{"compound": "SiH3CH3 on Ni/Si-terminated NiSi(111) + 1.3 iPr-amd/nm² precoverage", "system": "1.54 nm² cell, iPr-amd: N,N'-diisopropylacetamidinate", "method": "rev-vdW-DF2", "remark": "an adsorbed state may be short-lived", "internal C-H bond length of the adsorbate [Å]": 1.10, "internal C-Si bond length of the adsorbate [Å]": 1.88, "internal Si-H bond length of the adsorbate [Å]": 1.50}